{"formula": "K2LiRhCl6", "sg": "Fm-3m", "xc": "an optimally tuned hybrid (PBE-based)", "tuned short-range Hartree–Fock exchange fraction [%]": 42.1, "Wannier spread Ω of the orbital used for tuning [Å²]": 1.32}
{"formula": "ordered Rb₀.₅K₁.₅PtTe₂", "sg": "Pmm2, No. 25", "xc": "an optimally tuned hybrid (PBE-based)", "tuned short-range Hartree–Fock exchange fraction [%]": 34.2, "Wannier spread Ω of the orbital used for tuning [Å²]": 3.13}